Simulation summary

r²SCAN run on ZnTiF₆ (zinc titanium fluoride) (No. 163), neutral vacant titanium site (VTi), 48-atom host supercell, chemical potentials taken from the elemental phases (remark: doubtful: it includes the strain energy of another functional's geometry) finished: defect formation energy = 21.31 eV
MACE-MPA-0 (machine-learned potential) run on MgCdZn₄O₆ (magnesium cadmium zinc oxide) (No. 143), neutral magnesium on the zinc site (MgZn) (site 1 of 2), 36-atom host supercell, chemical potentials taken from the elemental phases finished: defect formation energy = -2.41 eV
r2SCAN+rVV10 run on ReRb₂FCl₅ (No. 107), neutral vacant rhenium site (VRe), 36-atom host supercell, chemical potentials taken from the elemental phases (remark: doubtful: it includes the strain energy of another functional's geometry) finished: defect formation energy = 7.86 eV
HSE run on CuMn4GaSe8 (I-4m2), neutral Ga-on-Mn antisite, 28-atom cell, from the pure elements (remark: doubtful: it includes the strain energy of another functional's geometry) finished: defect formation energy = 0.54 eV
rMS-RPBEl run on ordered In₀.₂Ga₀.₈As₀.₂Sb₀.₈ (No. 160), neutral gallium interstitial (Gaᵢ), 30-atom host supercell, chemical potentials taken from the elemental phases (remark: doubtful: it includes the strain energy of another functional's geometry) finished: defect formation energy = 1.54 eV
r²SCAN run on Sc₆Cu₂O (scandium copper oxide) (No. 14), neutral hydrogen interstitial (Hᵢ), 36-atom host supercell, chemical potentials taken from the elemental phases finished: defect formation energy = -0.61 eV
r²SCAN run on FeCo5Al6 (Cmmm), neutral B interstitial, 36-atom cell, from the pure elements finished: defect formation energy = 3.28 eV
HSE run on Zr₃Hf₂C₂N₃ (No. 8), neutral zirconium on the hafnium site (ZrHf) (next to 6 N), 30-atom host supercell, chemical potentials taken from the elemental phases (remark: doubtful: it includes the strain energy of another functional's geometry) finished: defect formation energy = -0.16 eV
r²SCAN run on ordered K₀.₄Li₀.₆I (No. 12), neutral vacant lithium site (VLi) (4-fold site), 30-atom host supercell, chemical potentials taken from the elemental phases finished: defect formation energy = 3.73 eV
GGA-PBEsol run on ordered Sr₀.₅Ca₀.₅S₀.₅Se₀.₅ (No. 160), neutral vacant strontium site (VSr), 28-atom host supercell, chemical potentials taken from the elemental phases finished: defect formation energy = 6.91 eV
HSE run on Ga₅In₂P₄As₃ (No. 8), neutral vacant phosphorus site (VP) (site 3 of 4), 28-atom host supercell, chemical potentials taken from the elemental phases (remark: doubtful: it includes the strain energy of another functional's geometry) finished: defect formation energy = 3.96 eV
r²SCAN run on MoAs2 (Cmc21), neutral As vacancy (4-fold site), 36-atom cell, As-rich finished: defect formation energy = 2.84 eV
HSE run on Cd₄Mg₂S₃Se₃ (No. 156), neutral oxygen interstitial (Oᵢ), 36-atom host supercell, chemical potentials taken from the elemental phases finished: defect formation energy = -0.27 eV
PET-OMat-S (machine-learned potential) run on Hf-Au-Cu compound HfAuCu₄ (No. 216), neutral vacant copper site (VCu), 24-atom host supercell, chemical potentials taken from the elemental phases finished: defect formation energy = 0.95 eV
PET-OMat-S (machine-learned potential) run on Mg₂VRh₅B₂ (magnesium vanadium rhodium boride) (No. 127), neutral vacant rhodium site (Va_{Rh}) (14-fold site), 40-atom host supercell, chemical potentials taken from the elemental phases (remark: doubtful: a label or description may not fit the structure that was computed) finished: defect formation energy = 2.43 eV
HSE run on Zr-Mo-Cu compound Zr₂MoCu (No. 225), neutral hydrogen interstitial (Hᵢ), 32-atom host supercell, chemical potentials taken from the elemental phases (remark: doubtful: it includes the strain energy of another functional's geometry) finished: defect formation energy = -0.41 eV